First-principles data

Formula & Symmetry & Case & Functional & Remark & Result & experiment \\
\hline
NbCo$_{3}$Ni$_{3}$Al & Amm2, No. 38 & Ga atom occupying an Al lattice site, 1-in-4 replacement & r2SCAN meta-GGA & - & substitution energy E$_{sub}$ 0.69 eV & - \\
NiCu(10-10) surface & P6$_{3}$/mmc, No. 194 & 8.6 Å thick film & DFT-LDA & doubtful: it includes the strain energy of another functional's geometry & surface formation energy 2.61 J m-2 & - \\
La$_{9}$Co$_{2}$Sn$_{3}$ & P-3m1, No. 164 & neutral missing Co atom, 28 atoms per supercell, pure elements as reference & r2SCAN meta-GGA & - & formation energy 0.24 eV & - \\
Mg$_{2}$FeGa$_{3}$(0 1 0) surface & Cmcm, No. 63 & 8.5 Å thick film & DFT (PBEsol) & - & WF 3.89 eV & - \\
RbCaCl$_{3}$(11-20) surface & R3c, No. 161 & 3.8 Å thick film & HSE06 hybrid DFT & - & calculated band-gap energy 5.75 eV & - \\
Sb4S3Se3 & Pmc21 & sheet, 1 layer & rev-vdW-DF2 & - & reciprocal of the direction-averaged inverse hole effective mass 0.340 m_e & - \\
Pt4Cu3Al & C2/m & (100) surface, 9.9 Å film & HSE06 hybrid DFT & - & WF 4.96 eV & - \\
PdAg$_{5}$Sn$_{2}$ & P3m1, No. 156 & - & r2SCAN meta-GGA & - & N(E) within ~0.2 eV of E$_{F}$ 0.314 states/eV per atom & - \\
Al & P4$_{1}$32, No. 213 & Zn at a substitutional site (site 1 of 2), 1-in-40 replacement & r2SCAN+D3(BJ)-ATM & doubtful & N(E) within ~0.4 eV of E$_{F}$ 0.359 states/eV per atom & - \\
Co$_{4}$Pd & R-3m, No. 166 & - & HSE06 hybrid DFT & - & calculated band-gap energy 0.00 eV & - \\
NiTeO2 & P1 & Au substituting for Ni (4-fold site), 1 in 8 & TASK & - & total magnetic moment per cell 1.006 μ_B; maximum atom-resolved spin moment 1.520 μ_B & - \\
Zr$_{2}$Si & I4/mcm, No. 140 & Sb atom occupying a Si lattice site, 1-in-8 replacement & r2SCAN+SOC & - & N(E) within ~0.4 eV of E$_{F}$ 0.493 states/eV per atom & - \\
GaAl$_{6}$P$_{6}$As & R3m, No. 160 & neutral interstitial F atom, 42 atoms per supercell, pure elements as reference & r2SCAN+D3(BJ) & - & formation energy -2.04 eV & - \\
AlB$_{3}$P$_{3}$As & Pm, No. 6 & Si atom occupying an As lattice site, 1-in-8 replacement & SCAN+rVV10 & doubtful: it includes the strain energy of another functional's geometry & substitution energy E$_{sub}$ 0.81 eV & - \\
Nb$_{2}$MnSi$_{2}$(1 0 0) surface & P4/mbm, No. 127 & 6.3 Å thick film & HISS & not the ground state; doubtful: it includes the strain energy of another functional's geometry & surface formation energy 2.71 J m-2 & - \\
HfNb$_{2}$VC$_{4}$(1 0 0) surface & I4/mmm, No. 139 & 8.9 Å thick film & HSE06 hybrid DFT & - & N(E) within ~0.2 eV of E$_{F}$ 0.233 states/eV per atom & - \\
Sr2CoMoO6 & I4/m & - & DFT-LDA & not the ground state & N(E) within ~0.4 eV of E$_{F}$ 0.364 states/eV per atom; spin polarisation in the vicinity of the Fermi level -67.57 %; maximum atom-resolved spin moment 2.556 μ_B & - \\
BaRh$_{2}$GaAs & I4mm, No. 107 & Al atom occupying a Ga lattice site, 1-in-5 replacement & r2SCAN meta-GGA & - & lattice parameter a 4.205 angstrom; lattice parameter c 12.09 angstrom; average distance from the dopant site to its 4 nearest neighbors 2.414 angstrom; volume change per atom 0.049 % & - \\
RbCdBiBrCl$_{5}$ & P1, No. 1 & - & PET-OMAD-S (machine-learned potential) & - & G$_{VRH}$ 4.40 GPa; Hill Young's modulus E$_{H}$ 11.83 GPa; maximum zone-centre phonon frequency ω$_{max}$ of the modelled cell 235.9 cm-1; energy of mixing ΔE$_{mix}$ (reference states: RbCdBiBr$_{6}$ and RbCdBiCl$_{6}$, both in space group P312) -0.244 meV/atom; ν$_{VRH}$ 0.343; isotropic aggregate V$_{P}$ 2.247 km s⁻¹ & - \\
ordered Sn$_{0.125}$Si$_{0.875}$C & C2, No. 5 & - & DFT-LDA & - & calculated largest gap near E$_{F}$ 1.461 eV; calculated HOMO-LUMO energy gap ΔE$_{HL}$ 1.461 eV & - \\
W$_{5}$As$_{4}$ & - & (110)-oriented film, around 14 angstroms thick, outermost arsenic swapped out for antimony & DFT (PBEsol) & - & WF 4.35 eV & - \\
LN-type ZnSnO$_{3}$ & - & P atom occupying a Zn lattice site, 1-in-8 replacement & HSE06 hybrid DFT & - & calculated largest gap near E$_{F}$ 1.669 eV; calculated HOMO-LUMO energy gap ΔE$_{HL}$ 0.000 eV & undoped ZnSnO3 (R3c): band gap = 3.4 eV \\
SrCaGa4O8 & Imm2 & neutral Sr interstitial, 28-atom cell, from the pure elements & DFT-LDA & doubtful: it includes the strain energy of another functional's geometry & formation energy -1.32 eV & - \\
GdCd$_{3}$(10-10) surface & P6$_{3}$/mmc, No. 194 & 11.4 Å thick film & HSE06 hybrid DFT & doubtful & N(E) within ~0.2 eV of E$_{F}$ 0.551 states/eV per atom & - \\